First-principles data

Q: What does ωB97M-V//ωB97X-D3(BJ) give for electron ionization of gaseous AlF(NH2)2 with neutral loss of AlF(NH2) to leave NH2⁺ and 2 free electrons (remark: not checked against measurements)?
A: The thermochemical threshold energy at 0 K is 15.79 eV.

Q: What does r2SCAN give for an O atom (neighbours Ga at 1.84 Å (which has 5 O), Ga at 1.85 Å (3 O), Ga at 1.90 Å (5 O); 2.99 Å from the defect) at interstitial H (charge -1; as H on metal; nearest metals Ga at 1.5 Å, Ga at 2.7 Å, Ga at 2.9 Å, Ga at 3.1 Å and Ga at 3.4 Å) in Ga2O3 in the amorphous phase (remark: not checked against measurements; a learned potential made the glass; usually not the lowest form at this charge; without the cell's charged background, about 0.2 eV higher per unit of positive charge; with the core hole its sign may differ)?
A: The initial-state O 1s binding-energy shift (relative to its element's mean in the defect-free film) is -0.17 eV and the initial-state O 1s binding-energy shift (relative to the same atom without the defect) is -0.55 eV.

Task: estimate the r2SCAN result for a pair made of Sn incorporated on the Hf sublattice and N in an interstitial position (Sn_Hf–N_i) in baddeleyite-type hafnium oxide (charge +3) (remark: such values missed their lab check).
Answer: initial-state O 1s binding-energy shift from the perfect crystal (one atom 2.1 Å from the defect's centre, the 4th highest in value of 4 sorts there) 0.72 eV, initial-state O 1s binding-energy shift from the perfect crystal (one atom 2.1 Å from the defect's centre, the 3rd highest in value of 4 sorts there) 0.92 eV, initial-state O 1s binding-energy shift from the perfect crystal (one atom 2.1 Å from the defect's centre, the 2nd highest in value of 4 sorts there) 2.49 eV, initial-state O 1s binding-energy shift from the perfect crystal (one atom 2.1 Å from the defect's centre, the highest in value of 4 sorts there) 2.93 eV, initial-state O 1s binding-energy shift from the perfect crystal (one atom 2.2 Å from the defect's centre, the lower in value of 2 sorts there) 1.05 eV and initial-state O 1s binding-energy shift from the perfect crystal (one atom 2.2 Å from the defect's centre, the higher in value of 2 sorts there) 2.66 eV

Q: What does harmonic transition-state theory on RPBE//rev-vdW-DF2 give for C2H6* → 2 CH3* on Mo(321) (remark: the reactant is unbound in this method, so this means little)?
A: The log10 of the forward rate constant in s⁻¹ (200 °C) is -4.8, the log10 of the forward rate constant in s⁻¹ (300 °C) is -1.8 and the log10 of the forward rate constant in s⁻¹ (400 °C) is 0.3.

Task: estimate the r2SCAN result for oxygen interstitial defect in amorphous In-Ga-Zn oxide of metal composition In:Ga:Zn = 2:1:3 (at a site where it rests at charge 0 as a peroxide ion, with O bonded to In at 2.15 Å, In at 2.27 Å, and O bonded to Zn at 1.93 Å, Zn at 2.07 Å, Fermi level at the conduction band minimum, against ½O2) (remark: a learned potential made the glass; not checked against measurements, and a related check on crystals missed; one site in one model).
Answer: formation energy (charge 0) 0.60 eV and formation energy (charge -2) -0.36 eV

Q: What does PBEsol on HSE06 geometries give for a N vacancy (V_N) in 2H-aluminum nitride (charge 0, spin 1/2, about Cs symmetry, nucleus: N with 4 Al at 1.88 to 1.90 Å, 4.82 Å from the atom with the most spin, mean of 2 alike)?
A: The isotropic ¹⁴N hyperfine coupling a is 14.2 MHz, the axial ¹⁴N hyperfine coupling b (A∥ = a + 2b) is 1.47 MHz, the quadrupole coupling eQVzz/h of ¹⁴N is 0.19 MHz and the net spin on the atom (in its Voronoi cell) is 0.036 electrons.

Q: What does HSE06-D3(BJ)//r²SCAN+rVV10 give for the etch step (*Si)3SiH + Cl2(g) → (*Si)2SiHCl + *SiCl (Cl2 breaking the Si-Si back bond) on Si(111), with one H on each top Si atom (1.15 nm² cell) (remark: not checked against measurements; a ligand bridges two atoms, which the equation doesn't show; other bonds change too)?
A: The reaction energy (from the separated reactants to the product) is -0.54 eV.

Task: estimate the r²SCAN ΔSCF on r²SCAN+rVV10 geometries result for a surface O atom (bonded to H and 2 Al, and to Zr of the adsorbate; donating 2 H bonds to O; 0.1 Å above the adsorbate-free surface's top heavy atom) beside intact adsorbed Zr(NEtMe)4 on hydroxylated (0001) surface of α-Al2O3 with a bridging OH density of 15.3 nm⁻² (coverage 0.73 per nm²) (remark: its lab check passed, but had no case like this).
Answer: core-level O 1s binding energy (from the vacuum level of the adsorbate-free surface, calibrated to one measured line) 535.48 eV, core-level O 1s binding-energy shift (relative to the substrate's own line) 1.24 eV, initial-state part of the O 1s shift (relative to the substrate's own line) 0.97 eV and final-state (screening) part of the O 1s shift (relative to the substrate's own line) 0.27 eV

Task: estimate the r2SCAN result for an O atom (bonded to 1 In, 1 Ga and 1 Zn; 3.21 Å from the defect) at an O vacancy (charge 0; the missing O was bonded to 2 Ga and 1 Zn; nearest metals Ga at 1.4 Å, Ga at 1.6 Å, Zn at 1.7 Å, Ga at 3.1 Å and Ga at 3.5 Å) in amorphous In-Ga-Zn oxide (In:Ga:Zn = 1:1:4) (remark: not checked against measurements; a learned potential made the glass; with the core hole its sign may differ).
Answer: initial-state O 1s binding-energy shift (relative to its element's mean in the defect-free film) -0.27 eV and initial-state O 1s binding-energy shift (relative to the same atom without the defect) 0.04 eV

Task: estimate the rev-vdW-DF2 result for the reaction Ru(Me-amd)2(CO)2(g) + 8 O3(g) → Ru(s) + 4 CO2(g) + 4 HCN(g) + 2 CO(g) + 7 H2(g) + 8 O2(g) (Me-amd: N,N'-dimethylacetamidinate) (remark: this method missed its lab check, putting depositions too far uphill).
Answer: electronic reaction energy -16.77 eV, reaction free energy with each gas at 1 bar (200 °C) -28.90 eV, reaction free energy with each gas at 1 bar (300 °C) -31.07 eV and reaction free energy with each gas at 1 bar (400 °C) -33.24 eV

Q: What does PW6B95-D3(BJ)//ωB97X-D3(BJ) give for the gas-phase addition WO2Cl2 + NH3 → W(NH2O)(OH)Cl2 (remark: not checked against measurements; strong spin-orbit coupling is left out)?
A: The reaction enthalpy at 298 K is 273.4 kJ/mol.

Task: estimate the r²SCAN+rVV10//rev-vdW-DF2 result for the reaction Al(CH3CH(CH2)CH3)2(Cp)* → Al(CH3CH(CH2)CH3)(Cp)* + CH3CH(CH2)CH3* on Al-terminated RuAl(100) (remark: this method puts whole depositions too far uphill).
Answer: reaction energy (each species adsorbed separately) 0.03 eV

Q: What does scalar-relativistic MP2 give for a free pair of neutral sodium and tin atoms (lowest electronic state found, head-on collision, by centre-of-mass energy) (remark: not checked against measurements)?
A: The distance of closest approach (at 1000 eV) is 0.511 Å and the distance of closest approach (at 3000 eV) is 0.341 Å.

Task: estimate the HSE06 result for an O vacancy occupied by a single H atom in amorphous In-Sn-Zn-O (In:Sn:Zn = 3:1:2) (mean over sites) (remark: a learned potential made the glass; not checked against measurements; leaves out levels buried in the valence band, so may be too shallow; some of its traps are shallow in r2SCAN, and may ionise in a larger cell).
Answer: filled Kohn-Sham defect level relative to the conduction band minimum (charge -1) -0.46 eV

Task: estimate the r²SCAN+rVV10 result for tricarbonyl(trimethylenemethane)ruthenium adsorbed on a full inhibitor layer of benzotriazole (bound by benzotriazole + NH2* → C6H4N3* + NH3; 3.4 per nm²) on amorphous Si3N4 with 4.3 NH2 and 4.3 NH per nm² (1.16 nm² cell) (remark: not checked against measurements; one patch of a glass that a learned potential made; the slab has a lower form).
Answer: molecular adsorption energy (negative if bound) -0.61 eV

Q: What does r2SCAN give for an O atom (bonded to 2 In and 2 Ga; 3.22 Å from the defect) at interstitial H (charge -1; as H on metal; nearest metals In at 1.9 Å, In at 2.0 Å, Zn at 2.8 Å, In at 2.9 Å and Ga at 3.2 Å) in amorphous phase of In-Ga-Zn-O with 1:4:1 cation stoichiometry (remark: such values missed their lab check; a learned potential made the glass; usually not the lowest form at this charge)?
A: The quadrupole coupling C_Q of ¹⁷O is 2.23 MHz and the field-gradient asymmetry η is 0.13.